First-principles data

ordered K0.5Na0.5ZnP (P4mm) was studied in DFT-r2SCAN (remark: without LO-TO splitting), where its ω_max(Γ) equals 294 cm^-1.

Bi1 In1 Na2 S4 (P2/m) was studied in DFT-r2SCAN, where its lowest Γ-point phonon frequency excluding acoustic modes (imaginary reported as negative) equals 63.73 cm^-1.

ordered ReS1.25Se0.75 (P3m1) was studied in rVV10+SOC, where its DOS near EF (about ±0.4 eV) equals 0.875 states/eV per atom.

Al5 Cu1 (P2/m) was studied in EAM (force field), where its polycrystalline shear modulus in the Voigt-Reuss-Hill approximation equals 35.66 GPa, its VRH Young's modulus equals 94.88 GPa, its Poisson's ratio νH in the Hill approximation equals 0.331, its vL (polycrystal) equals 6.378 km/s, its transverse wave speed cT in a polycrystalline solid equals 3.209 km/s and its Debye temperature (elastic) equals 426.4 K.